DFT results

## pristine AlN (10-10) facet, I atom (bonded to Si) of intact adsorbed SiH2I2, at a coverage of 1.08/nm²
HSE06 ΔSCF on r2SCAN+rVV10 geometries results
remark: its lab check passed, but had no case like this; at best metastable, as a reacted form is lower
core-level I 3d5/2 binding energy (from the vacuum level of the adsorbate-free surface, calibrated to one measured line): 625.20 eV

## pristine Cu2O (111) facet, I atom (in H2ISi; bonded to Si, and to Cu of the surface) of reacted SiH2I2 (split into H2ISi (on Cu and O) and I (on Cu)), at a coverage of 0.81/nm²
r2SCAN ΔSCF on r2SCAN+rVV10 geometries results
remark: its lab check passed, but had no case like this; another termination may be more stable; the surface is metastable, as it has a lower form; includes a rearrangement of the slab; other products may be lower
core-level I 3d5/2 binding energy (from the vacuum level of the adsorbate-free surface, calibrated to one measured line): 625.79 eV